Within PBEsol, the (557) surface of Co (space group Fm-3m) (unreconstructed, vicinal to (111)) (remark: not checked against measurements) is found to have a surface formation energy of 2.71 J/m^2. In experiments on Co (Fm-3m), the mean surface energy is 1.95 J/m² (solid at melting point).